Computed values

At the r2SCAN level, C2 In3 Y7 (Cmmm) shows a plasma frequency of 1.55 eV, a rms Fermi velocity of 1.92 ×10⁵ m/s, a resistivity times mean free path of 43.8 ×10⁻¹⁶ Ω m², a lowest plasma frequency of 1.42 eV, a highest plasma frequency of 1.69 eV and a resistivity times mean free path along best axis of 39.2 ×10⁻¹⁶ Ω m². According to r2SCAN, Ag1 Pd4 Sn3 Sr2 (P-4m2) has a plasma frequency of 4.76 eV, a rms Fermi velocity of 6.60 ×10⁵ m/s, a resistivity times mean free path of 14.6 ×10⁻¹⁶ Ω m², a lowest plasma frequency of 3.63 eV, a highest plasma frequency of 5.24 eV and a resistivity times mean free path along best axis of 12.0 ×10⁻¹⁶ Ω m².